DFT results

| crystal | space group | case | theory | remark | result |
|---|---|---|---|---|---|
| ZrTi3C2S2 | P3m1, no. 156 | (11-20) facet, 6.5 Å slab | HSE06 | - | work function φ 3.5 eV |
| VCu8 | I4/mmm, no. 139 | - | r2SCAN+D3(BJ)-ATM | not the ground state | density of states N(E) averaged over approximately E_F ± 0.4 eV 0.495 states/eV per atom; spin polarisation near the Fermi level 25.80 %; max. atomic spin moment m_s 2.107 μ_B |
| Sc2TaNbGe2 | P-4m2, no. 115 | (001) facet, 22.1 Å slab | PBEsol | - | density of states N(E) averaged over approximately E_F ± 0.2 eV 0.873 states/eV per atom |
| UWC2 | Pnma | (001) surface, 5.5 Å film | r2SCAN+D3(BJ) | - | surface formation energy 3.5 J m⁻² |
| TlInSe | C2/m, no. 12 | - | PBEsol | - | volume 29 Å^3/atom |
| CdHg3ZnTe5 | C2, no. 5 | Ga_Hg (site 2 of 3), 1-in-9 replacement | optPBE-vdW | - | computed electronic gap between occupied and empty levels 0.000 eV |
| CaZnGa3 | I4mm, no. 107 | - | r2SCAN | - | formation energy from the elements -0.4 eV atom⁻¹ |
| Ag2Au6Sn | Imm2, no. 44 | - | SevenNet-l3i5 (machine-learned potential) | - | formation energy from the elements 0.0 eV atom⁻¹ |
| Ca3MgO4 | Pmmm, no. 47 | neutral v_O (site 3 of 3), 32-atom simulation cell, with respect to the elemental phases | r2SCAN | - | E_f 7.0 eV |
| ScTiIr | P31m | neutral Ir vacancy (9-fold site), 27-atom cell, from the pure elements | PET-OMat-S (machine-learned potential) | - | E_f 4.2 eV |
| Ta2MoGe2Si4 | C2 | neutral Si vacancy (next to 2 Ge, 3 Mo, 3 Si and 2 Ta), 27-atom cell, from the pure elements | r2SCAN-L | doubtful: it includes the strain energy of another functional's geometry | E_f 0.9 eV |
| Cs2MgBr3Cl | Immm, no. 71 | - | PBEsol | - | effective mass of electrons 0.37 m_e |